Simulation summary

| Formula | Symmetry | Method | Volume [Å³ per atom] |
|---|---|---|---|
| Ta6TeS3 | Amm2 | r²SCAN+D3(BJ) | 18.9 |